crystal, symmetry, system, theory, remark, substitution energy E_sub [eV]
orthorhombic ordered Cd0.4Hg0.4Zn0.2S, F222, "gallium dopant on a mercury site (GaHg), sublattice concentration 1/6", HSE06 hybrid DFT, doubtful: it includes the strain energy of another functional's geometry, -0.20
Y4SbAsSe2, P2/m, "Ge substituting for Sb, 1 in 4", r2SCAN meta-GGA, -, -0.04
TaSn3SSe7, P3m1, "Y substituting for Ta, 1 in 4", r2SCAN+SOC, doubtful: it includes the strain energy of another functional's geometry, -3.41
monoclinic Hf5NbIn2 intermetallic, C2/m, "tin dopant on an indium site (SnIn), sublattice concentration 1/8", r2SCAN+rVV10+SOC, doubtful: it includes the strain energy of another functional's geometry, -0.10
tetragonal YAgIn5 intermetallic, P4/mmm, "copper dopant on a silver site (CuAg), sublattice concentration 1/4", HSE06 hybrid DFT, -, -0.09
orthorhombic In5GaP3As3, Pmm2, "nitrogen dopant on a phosphorus site (NP) (site 3 of 3), sublattice concentration 1/6", SevenNet-0+D3(BJ) (machine-learned potential), -, 1.30
monoclinic Nb3S (niobium sulfide), C2, "zirconium dopant on a niobium site (ZrNb) (4-fold site), sublattice concentration 1/24", vdW-DF-C09, doubtful: it includes the strain energy of another functional's geometry, -0.47
fluorite-type PtSn2, Fm-3m, "Pb substituting for Pt, 1 in 8", DFT (PBEsol), doubtful, 3.18
4H-niobium diselenide, P-6m2, "tin dopant on a niobium site (SnNb) (site 1 of 3), sublattice concentration 1/16", r2SCAN+SOC, doubtful: it includes the strain energy of another functional's geometry, 3.51
tetragonal scheelite BVO, -, "cobalt dopant on a bismuth site (Co_{Bi}), sublattice concentration 1/4", r2SCAN meta-GGA, -, 2.72
orthorhombic ZrGeSSe3, Cmc21, "scandium dopant on a zirconium site (ScZr), sublattice concentration 1/6", HSE06+D3(BJ), doubtful: it includes the strain energy of another functional's geometry, 0.61
rhombohedral Ca4LaY3Te8 (calcium lanthanum yttrium telluride), R-3m, "bromine dopant on a tellurium site (BrTe) (next to 3 Ca, 1 La and 2 Y), sublattice concentration 1/16", PET-OMat-S (machine-learned potential), -, 0.56